First-principles data

- tetragonal ordered Hg0.5Zn0.5Se0.75Te0.25 in No. 115, neutral Zn-on-Se antisite (Zn_Se) (next to 4 Zn), 32-atom cell: r2SCAN+D4 (remark: doubtful: the moment doesn't fit the electron count, so bands are partly filled on this k-mesh) calculated largest spacing between adjacent energy levels near the Fermi level 0.230 eV, calculated HOMO-LUMO gap 0.000 eV
- Y8IrZn2 in C2/m, (110) surface, 9.6 Å film: HSE (remark: doubtful: it includes the strain energy of another functional's geometry) surface energy γ 1.03 J/m2
- rhombohedral Mg1 Ni1 O3 in No. 148: r²SCAN V/N 9.3 Å^3/atom
- trigonal Se, substitutional Mo atom (Mo_Se), 1.85% Mo: PBEsol+SOC net μ_spin per cell 1.993 Bohr magnetons, largest local magnetic moment (spin contribution) 1.235 Bohr magnetons, max. abs. orbital moment on a single atom 0.003 Bohr magnetons
- tetragonal Al1 Au5 Mg1 in No. 123, neutral missing Au atom (v_Au) (11-fold site), 28-atom cell: rev-vdW-DF2 average DOS within approximately ±0.4 eV of the Fermi level 0.305 states/eV per atom
- tetragonal Ag4 Ca1 Zn2 in No. 139: GGA-PBEsol average DOS within approximately ±0.2 eV of the Fermi level 0.341 states/eV per atom
- orthorhombic Ge4 Hf1 Mo11 in No. 71, close pair: r2SCAN+SOC average DOS within approximately ±0.4 eV of the Fermi level 0.467 states/eV per atom
- FePt2Ni in P4mm, Mn substituting for Fe, 1 in 8: GGA-PBEsol average DOS within approximately ±0.4 eV of the Fermi level 1.182 states/eV per atom, spin polarization near EF -21.02 %, largest local magnetic moment (spin contribution) 3.224 Bohr magnetons
- Ti3GaC in Pm-3m, neutral C vacancy, 40-atom cell: r2SCAN+SOC average DOS within approximately ±0.4 eV of the Fermi level 0.719 states/eV per atom
- orthorhombic As1 Be1 Ge1 P1 in No. 24, neutral Ge-on-P antisite (Ge_P), 64-atom cell, from the pure elements: r2SCAN+D3(BJ)-ATM (remark: doubtful: it includes the strain energy of another functional's geometry) formation energy 1.58 eV
- Ga2BP2As in I-4m2: GGA-PBEsol electron effective mass 0.31 m₀
- rhombohedral O3 Ta2 in No. 148: HSE V/N 13.6 Å^3/atom
- AuIn, (001) film, about 13 Å thick, with Sn for the outermost In: MVS workfunction 4.53 eV
- tetragonal Ag1 Al3(100) in No. 129, 10.1 Å film: GGA-PBEsol workfunction 4.23 eV
- bcc Cr, neutral Cr self-interstitial (Cr_i), 32-atom cell, from the pure elements: ADP (force field) formation energy 4.13 eV
- ZrPt4Pd in Cmcm, (010) surface, 11.9 Å film: TASK average DOS within approximately ±0.2 eV of the Fermi level 0.632 states/eV per atom
- tetragonal Ag1 Ga1 Ge1 Se4 in No. 82, neutral missing Ga atom (v_Ga), 56-atom cell: r²SCAN net μ_spin per cell 1 Bohr magnetons, largest local magnetic moment (spin contribution) 0.272 Bohr magnetons
- orthorhombic Ag2 Al1 Ba4 Zn1 in No. 25: GAM (remark: doubtful: it includes the strain energy of another functional's geometry) ΔHf 0.18 eV atom⁻¹
- cubic Hf3 N1 Zn3 in No. 227, Fe replacing Zn (Fe_Zn) (6-fold site), 1 in 12: r²SCAN spin polarization near EF 5.11 %, net μ_spin per cell 0.163 Bohr magnetons
- tetragonal Ag1 Al4 Cu1 Ni6 in No. 139: WC (remark: doubtful: it includes the strain energy of another functional's geometry) E_mix (ref. Ni3CuAl2 and Ni3AgAl2, both P4/mmm) 20.08 meV/atom
- rhombohedral Cu1 Ni2 O6 Te1 in No. 146, Bi replacing Cu (Bi_Cu), 1 in 4: r²SCAN (remark: doubtful) spin polarization near EF -94.32 %
- CsRbAg2S6 in C2: HSE ρ 3.419 g/cm^3, average nearest-neighbor distance ⟨dNN⟩ 2.409 Å, lattice parameter a 6.277 Å, cell length b 13.39 Å, unit-cell edge length c 7.655 Å, conventional unit-cell parameter β 109.0 degrees
- tetragonal GdNbO4(101), 14.2 Å film: r²SCAN largest local magnetic moment (spin contribution) 6.937 Bohr magnetons
- ilmenite-type ZnTiO3 in R-3, (10-11) surface, 16.7 Å film: r2SCAN+D3(BJ)-ATM EA 3.70 eV
- Zn3Ta2O8 in C2/c, Pd substituting for Ta, 1 in 4: HSE ΔE_sub 11.26 eV
- ordered MgZr0.5Ti0.5, (110)-oriented film, about 8 Å thick, with Li for the outermost Mg: GGA-PBEsol spin polarization near EF 0.89 %, largest local magnetic moment (spin contribution) 0.738 Bohr magnetons
- monoclinic ordered SrPb2Te0.5Se2.5 in No. 12: GGA-PBEsol ΔHf -1.00 eV atom⁻¹
- hexagonal P2 Pd1 W1 in No. 194: PET-OMat-S (machine-learned potential) V/N 15.4 Å^3/atom
- rhombohedral As3 La8 Se5 in No. 166, Te replacing Se (Te_Se) (site 1 of 3), 1 in 10: DFT-LDA (remark: doubtful: it includes the strain energy of another functional's geometry) ΔE_sub 1.02 eV
- tetragonal Cr2 W3(110) in No. 123, 6.4 Å film: HSE workfunction 4.91 eV
- LaZnNiGe2 in I-4m2: r²SCAN average DOS within approximately ±0.2 eV of the Fermi level 0.285 states/eV per atom
- β-MoB in Cmcm, Au substituting for Mo, 12.5% Au: HSE average DOS within approximately ±0.4 eV of the Fermi level 0.320 states/eV per atom